Calculations on BaGa4O7 (space group P63/m) (at 600 K) with r2SCAN yield a heat-carrier mean free path (median) of 27 nm, a κ-weighted median phonon speed of 3.2 km/s and a median heat-carrier lifetime of 7.6 ps. With r2SCAN, we obtain for Al2As2O7Sr (space group #155) (at a temperature of 600 K) a heat-carrier mean free path (median) of 9.1 nm, a κ-weighted median phonon speed of 2.7 km/s and a median heat-carrier lifetime of 2.9 ps. With r2SCAN, we obtain for Ga2O8SbTa (space group #65) (at a temperature of 600 K) a heat-carrier mean free path (median) of 10 nm, a κ-weighted median phonon speed of 3.3 km/s and a median heat-carrier lifetime of 3.0 ps. Calculations on LaCuW2O8 (lanthanum copper tungsten oxide) (space group #2) (at a temperature of 300 K) with r2SCAN yield a heat-carrier mean free path (median) of 28 nm, a κ-weighted median phonon speed of 2.2 km/s and a median heat-carrier lifetime of 10 ps.